Computed values

CsRb2VO4 in Pmn21 by r2SCAN shifted to the HSE06 gap -> RI at 589 nm (along a) 1.73, b-axis refractive index at 589 nm 1.74, real part of the refractive index for E ∥ c at 589 nm 1.73
WMo₃Se₄S₄ in #156 by r2SCAN+rVV10 shifted to the HSE06 gap -> n⊥c (λ = 589 nm) 5.01, real part of the refractive index for E ∥ c at 589 nm 3.32